According to HSE06-D3(BJ)//r2SCAN+rVV10, the etch step (*Si)2(*SiH)Si(OH) + HCl(g) → (*Si)2SiCl(OH) + *SiH2 (HCl breaking the Si-Si dimer bond) on Si(100)-(2×1) slab, one OH plus one H per dimer, every OH on the same row side (1.18 nm² surface cell) (remark: not checked against measurements) has an E_ads before reaction (negative = bound) of -0.52 eV, a reaction energy referenced to the separated reactants of -0.92 eV and a lowest reaction energy found among the sites, separated reactants to product of -1.00 eV. According to rev-vdW-DF2//r2SCAN+rVV10, the reaction O-Hf(MeCp)2(OMe)* + O3 → O-Hf(MeCp)(OMe)(MeCpO3)* (oxidant's insertion; following O-H* + Hf(MeCp)2Me(OMe) → O-Hf(MeCp)2(OMe)* + CH4; the grafted Hf is bonded to one O of the surface) on α-cristobalite SiO2(101) with 4.9 Q3 silanols (single Si-OH) per nm² (1.63 nm² surface cell) (remark: not checked against measurements) has an E_ads before reaction (negative = bound) of -0.64 eV, an energy of reaction, from isolated reactants to product of -0.88 eV and an energy of the product at the best site found, relative to the separated reactants of -1.23 eV. At the HSE06-D3(BJ)//r2SCAN+rVV10 level, the reaction AsH3(g) → AsH2* + H* (dissociative adsorption) at the two atoms of one dimer (bare Si and bare Si) on bare Si(001)-2×1 surface with one Ge atom occupying the closest equivalent top-layer position that has no bond to the site (2.36 nm² surface cell) (remark: not checked against measurements) shows an E_ads before reaction (negative = bound) of -1.17 eV and an energy of reaction, from isolated reactants to product of -2.58 eV.